Within r²SCAN, Cd2STe in P3m1, #156 (25% unlike-species pairs, P3m1 ordering) is found to have a unit-cell parameter a of 4.402 Å, a length of lattice vector c of 14.36 Å, a density of 5.300 g cm⁻³ and an average nearest-neighbor distance of 2.645 Å.
Within rev-vdW-DF2, Zn3GeO4 in R3m is found to have a unit-cell parameter a of 3.369 Å, a length of lattice vector c of 30.70 Å, a density of 5.494 g cm⁻³, an average nearest-neighbor distance of 1.994 Å, a d_min(O–first shell) of 1.972 Å and a maximum first-shell bond length around oxygen of 2.040 Å.
Within GGA-PBE, Sn3Ag3Mn17Sb3 in P31m, #157 is found to have a unit-cell parameter a of 7.626 Å and a length of lattice vector c of 8.135 Å.
CdCrSe2 in R3m was studied in GGA-PBEsol, where its unit-cell parameter a equals 4.152 Å, its length of lattice vector c equals 20.59 Å, its density equals 5.225 g cm⁻³, its average nearest-neighbor distance equals 2.517 Å, its d_min(Cd–first shell) equals 2.612 Å and its maximum first-shell bond length around cadmium equals 2.642 Å.
Within r²SCAN, Ni4GeSn in P-6m2, #187 (pressure: 2.5 GPa) is found to have a unit-cell parameter a of 4.110 Å, a length of lattice vector c of 5.106 Å, a density of 9.474 g cm⁻³, an average nearest-neighbor distance of 2.409 Å, a d_min(Ni–first shell) of 2.373 Å and a maximum first-shell bond length around nickel of 2.712 Å.
Within GGA-PBEsol, WZ indium arsenide is found to have a unit-cell parameter a of 4.296 Å, a length of lattice vector c of 7.058 Å, a density of 5.585 g cm⁻³, an average nearest-neighbor distance of 2.634 Å, a d_min(As–first shell) of 2.634 Å and a maximum first-shell bond length around arsenic of 2.642 Å. When InAs (P63mc) is measured, a = 4.274 Å (wurtzite). When InAs (F-43m) is measured, the density is 5.655 g/cm³ (single crystal, 293 K).
SnHf3O8 in P-4m2, #115 (pressure: 12 GPa) was studied in GGA-PBE, where its unit-cell parameter a equals 3.538 Å, its length of lattice vector c equals 10.30 Å, its density equals 10.07 g cm⁻³, its average nearest-neighbor distance equals 2.045 Å and its average distance from the Sn site to its 4 nearest neighbors equals 2.053 Å.
Within GGA-PBEsol, La2ScAlO6 in R-3 (+0.8% biaxial strain in the (0001) plane) is found to have a unit-cell parameter a of 5.601 Å, a length of lattice vector c of 13.29 Å, a density of 6.152 g cm⁻³, an average nearest-neighbor distance of 2.033 Å, a d_min(O–first shell) of 1.920 Å and a maximum first-shell bond length around oxygen of 2.078 Å.